rhombohedral Al₃Cu₄(112̄0) surface [R3̄m, #166] (film 6.7 angstroms in thickness) was studied in RPBE (remark: doubtful: it includes the strain energy of another functional's geometry), where its surface energy equals 1.2 J/m2.
tetragonal NbRu₂Ti(110) surface [P4/mmm, #123] (film 8.7 angstroms in thickness) was studied in PBE, where its surface energy equals 2.2 J/m2.
Measurements on Co (phase not stated) find a mean surface energy of 2.282 J/m² (high temperature, printed temperature unit doubtful). dhcp cobalt metal(0001) surface [P6₃/mmc, #194] (film 9.9 angstroms in thickness) was studied in PBEsol, where its surface energy equals 2.5 J/m2.
tetragonal CdKSb(100) surface [P4/nmm, #129] (film 7.2 angstroms in thickness) was studied in SevenNet-l3i5 (machine-learned potential), where its surface energy equals 0.2 J/m2.
Within EAM (force field), hexagonal AlZr(112̄0) surface [P6̄m2, #187] (film 6.1 angstroms in thickness) is found to have a surface energy of 1.3 J/m2.
rhombohedral AsCdCs₄P(112̄0) surface [R3m, #160] (film 9.3 angstroms in thickness) was studied in r2SCAN, where its surface energy equals 0.2 J/m2.
The (10-10) surface of PdNi [R-3m] (4.6 Å film) was studied in CHGNet 0.3.0 (machine-learned potential), where its surface energy equals 1.3 J/m2.
Within PBE, the (11-20) surface of Ba2ScTaS6 [R-3] (14.1 Å film) is found to have a surface energy of 0.4 J/m2.